Simulation summary

| Formula | Symmetry | System | Method | Result |
|---|---|---|---|---|
| PtSbAs | P21/c | (100) surface, 12.5 Å film | BEEF-vdW | calculated band gap 0.00 eV |
| AgPt8Pd2 | C2/m, #12 | - | PET-OMat-S (machine-learned potential) | isotropic shear modulus μ (Hill approximation) 46.90 GPa; modulus of elasticity (Hill average) 131.1 GPa; maximum phonon frequency at Γ (simulation cell) 185.7 cm^-1; ν_VRH 0.398; speed of sound (longitudinal, polycrystalline) 3.902 km/s; polycrystalline transverse sound velocity 1.608 km/s |